DFT results

- Al2VZn (space group I-4m2, tetragonal): optPBE-vdW ΔEf -0.2 eV per atom
- S4Se2TiV2 (space group P-3m1, trigonal), in the TiSn2S4Se2 lattice: rVV10 electronic density of states near the Fermi level (within about 0.2 eV) 0.816 states/eV per atom, spin polarization ratio near the Fermi energy 73.89 %, largest local spin magnetic moment μ_spin 1.322 μB
- CdMgO2 (space group R3m, rhombohedral): DFT-PBEsol incompressibility 108 GPa
- Cu3O2Tl (space group P2, monoclinic): DFT-PBEsol (remark: without LO-TO splitting) highest optical phonon frequency at Γ 719 1/cm
- CMoNTi (space group R-3m, rhombohedral), in the TiNbCN lattice: DFT-HSE06 theoretical electronic band gap 0.0 eV
- Mo4Nb3Ta (space group Pmmm, orthorhombic): DFT-PBEsol lowest zone-centre optic mode frequency (negative when imaginary) 92.93 1/cm
- Ca3PbSn2Te6 (space group C2/m, monoclinic), +1% biaxial strain in (001), no Poisson relaxation: DFT-HSE06 theoretical electronic band gap 0.8 eV
- MoO8SnY2 (space group I-4, tetragonal): DD-RSH-CAM theoretical direct band gap 5.437 eV
- magnesite (CMgO3) (space group R-3c, rhombohedral), -4.5% [1-100] uniaxial strain, lateral dimensions fixed: DFT-r2SCAN theoretical electronic band gap 5.7 eV
- Ge3MoPd3Ti2 (space group Amm2, orthorhombic): BEEF-vdW theoretical electronic band gap 0.0 eV
- Ag2Ti (space group P4/nmm, tetragonal): DFT (LDA) volume 16 Å³ per atom
- Ba3Bi2Ca3H3Sb (space group R32, rhombohedral), under an applied pressure of 8 GPa: MACE-MPA-0 (machine-learned potential) (remark: without LO-TO splitting) highest optical phonon frequency at Γ 1116 1/cm